Calculated properties

CuAl2-type Ta2Ni (space group #140), -2% equibiaxial strain in (100) by SevenNet-l3i5 (machine-learned potential) → lowest optical-branch frequency at the BZ center (negative for an imaginary mode) 86.76 cm-1
Li3LaSb2 (space group #164) by PBEsol → mean atomic volume 22.3 A^3/atom